1. Cs₄FeCr₂F₁₂ (cesium iron chromium fluoride) (space group C2/m): r2SCAN+U (remark: the magnetic order is undecided) net moment 0.53 μB/atom
2. KCoCrF₆ (potassium cobalt chromium fluoride) (space group F4̄3m): r²SCAN net moment 0.67 μB/atom
3. BaIrSi3 (space group I4mm): r²SCAN net moment 0.00 μB/atom
4. LiInSnF₆ (lithium indium tin fluoride) (space group Pc): r²SCAN net moment 0.00 μB/atom
5. cesium hydride (CsH) (space group Cmcm): r²SCAN net moment 0.00 μB/atom
6. LaNb3O6 (space group R-3): r²SCAN net moment 0.00 μB/atom
7. NiFeVO5 (space group C2/c): PBE+U net moment 0.00 μB/atom
8. intermetallic TaMoBe₄ (space group P3̄m1): r²SCAN net moment 0.00 μB/atom